DFT results

r2SCAN+rVV10 run on amorphous HfO₂ surface with an OH density of 6.7 nm⁻², tetrakis(dimethylamido)hafnium adsorbed on a full inhibitor layer of methoxytrimethylsilane (bound by SiMe3(OMe) + H* → SiC3H9* + CH4O; 2.5 per nm²), surface cell area 1.19 nm² (remark: one patch of a glass that a learned potential made) finished: closest-contact distance r_min from adsorbate H to inhibitor H = 2.10 Å, height of the precursor Hf atom above the topmost heavy atom of the undisturbed layer = 0.5 Å, net Bader charge on the adsorbed molecule = 0.00 e
PBEsol ΔSCF on r2SCAN+rVV10 geometries run on dried amorphous SiO2, with strained, exposed Si and 1.4 free OH per nm², C atom (bonded to 3 H and Al; C-Al 1.95 Å) of intact adsorbed AlMe2(OiPr), coverage 0.69 per nm² (remark: not checked against measurements; one small patch, and a learned potential made the glass; the surface is metastable, as it has a lower form; at best metastable, as a reacted form is lower) finished: ΔEB(C 1s) relative to gaseous Me2AlOiPr (reference C bound to 3 H and Al) = -0.07 eV
r2SCAN+rVV10//rev-vdW-DF2 run on elementary step HF* → F* + H* on the Al-terminated (110) surface of γ-phase TiAl (remark: the same calculation in rev-vdW-DF2 missed its lab check; the slab's lower magnetic state isn't used) finished: transition-state energy relative to the adsorbed reactant = 0.19 eV, Ea,app (from the gas-phase reactant) = -0.09 eV
optB88-vdW//r2SCAN+rVV10 run on hydroxylated rutile SnO2(110), with 4.7 terminal OH and 4.7 bridging OH per nm², full inhibitor layer of (dimethylamino)trimethylsilane (bound by SiMe3(NMe2) + H* → SiC3H9* + C2H7N), 1.29 nm² cell, 2.3 molecules per nm² (remark: r2SCAN+rVV10 missed its lab check on layers' densities and losses; this layer may not form) finished: mean reaction energy, ΔE_rxn, per molecule = -0.93 eV, reaction energy for re-adsorption of the most weakly bound molecule = -1.04 eV
DLPNO-CCSD(T)/CBS//B3LYP-D4 plus ωB97M-V/SMD solvation run on the aqueous cleavage of the Si-Sn bond of SiH2(OH)-SnH3 (a cluster model of SiGeSn) by HF, 3 further explicit waters, etchant at 1 mol/L, an alternative to the lowest path found, direct path with no adduct (remark: this method missed its lab check) finished: Gibbs free energy barrier at 25 °C (largest rise from the reactants or any preceding minimum) = 69.6 kJ/mol
LAK on r2SCAN geometries run on amorphous In-Ga-Zn oxide (In:Ga:Zn = 1:2:1), O atom (of a hydroxyl; neighbours Ga at 1.90 Å (which has 4 O), Ga at 1.97 Å (5 O); H at 0.971 Å; 0.97 Å from the defect) at interstitial H (charge +1; as a hydroxyl; nearest metals Ga at 2.4 Å, Ga at 2.4 Å, Zn at 2.4 Å, Ga at 2.7 Å and Zn at 2.8 Å) (remark: such values missed their lab check; a learned potential made the glass; the sign means little, as η is near 1) finished: ¹⁷O QCC (C_Q) = -6.70 MHz, electric field gradient asymmetry parameter = 0.82
HSE06-D3(BJ)//r2SCAN+rVV10 run on Si(100)(2×1) with two Cl atoms per dimer (one on each Si), etch step (*Si)2(*SiCl)SiCl + HCl(g) → (*Si)(*SiCl)SiCl2 + *SiH (HCl breaking the Si-Si back bond; biaxially strained by -2%), cell area 1.14 nm² (remark: r2SCAN+rVV10 missed its lab check on barriers; a higher saddle may lie on the way; a lower path may exist) finished: activation energy from the adsorbed state = 1.89 eV, ΔE‡ measured from the separated reactants = 1.73 eV, reverse activation energy = 1.38 eV, overall energy barrier (largest rise from any state to a later one) = 1.89 eV
PBE0-D3(BJ)//ωB97X-D3(BJ) run on gaseous Ru(OMe)3⁺, triplet, cation of: trimethoxoruthenium (remark: the singlet is spin-contaminated, so the true gap may differ much) finished: ΔE(triplet → singlet) excluding zero-point energy = 0.24 eV
rev-vdW-DF2 run on reaction Rh(acac)2* + O* → Rh(acac)* + CH3C(O)2CHC(CH3)O* on Rh(211), acac: acetylacetonate (remark: this method missed its lab check; DFT didn't follow the whole path; further bonds break past the saddle) finished: activation barrier with respect to the separately adsorbed reactants = 1.76 eV
scalar-relativistic LDA run on isolated neutral Y–Os diatomic system, vs. Ecm, classical scattering on the repulsive part of V(r), lowest state found (remark: not checked against measurements) finished: transport cross section at 100 eV = 4.72 Å², transport cross section at 300 eV = 3.21 Å², transport cross section at 1000 eV = 1.90 Å², transport cross section at 3000 eV = 1.05 Å²
PBE0-D3(BJ)//ωB97X-D3(BJ) run on the gas-phase dissociative electron attachment e⁻ + BH2(NEt2) → BH2⁻ + NEt2 (remark: not checked against measurements; a ground state's spin is unsure) finished: minimum energy thermochemically required for the reaction at 0 K = 5.04 eV
PBE0-D3(BJ)//ωB97X-D3(BJ) run on reactant complex of the gas-phase abstraction Ru(EtCp)2 + H → Ru(cyclo[C(CH2CH2)CHCHCHCH])(EtCp) + H2, spin doublet (remark: not checked against measurements) finished: enthalpy change from the free reactants at 298 K = -0.9 kJ/mol